DFT results

sodium nickel oxide (NaNi3O6) (Cm, #8)
functional: r²SCAN+rVV10
remark: the magnetic order is undecided
net magnetization: 0.00 Bohr magnetons per atom

calcite-type aluminium orthoborate (R-3c, #167)
functional: DFT-PBE
shear modulus G: 134 GPa
Young's modulus (Y): 330 GPa

copper zirconium chloride (Cu2ZrCl6) (C2/m, #12)
functional: DFT-HSE06
theoretical Eg: 3.25 eV

KAsSeS (Cc, #9)
functional: DFT-HSE06
theoretical Eg: 2.17 eV

KSnCl3 (potassium tin trichloride) (Pnma, #62)
functional: DFT-r2SCAN
formation energy: -1.60 eV atom⁻¹

WPN3 (P31m)
functional: DFT-r2SCAN
formation energy: -0.49 eV atom⁻¹

sodium silver chloride (Na4Ag3Cl7) (R-3m, #166)
functional: r²SCAN+rVV10
crystal density: 3.71 g/cm^3
energy above the lowest-energy combination of other phases: 4 meV/atom
cohesive energy Ec: 3.17 eV atom⁻¹

Zr-Ni-Ga compound ZrNiGa (P-62m, #189)
functional: the RPA on formation and cohesion (on PBEsol's orbitals)
remark: from hcp Zr
formation energy E_f at the RPA level: -0.70 eV atom⁻¹

L12 Pt3Ga
functional: DFT-PBE
theoretical Eg: 0.00 eV

strontium lead tungsten oxide (SrPb2WO6) (R3, #146)
functional: DFT-HSE06
theoretical smallest direct band-gap energy Eg,dir: 3.86 eV

cesium cobalt oxide (Cs2CoO3) (C2/m, #12)
functional: r²SCAN+U
formation energy: -1.31 eV atom⁻¹

Ag2RaSnS4 (I-42m)
functional: DFT-HSE06
theoretical Eg: 1.31 eV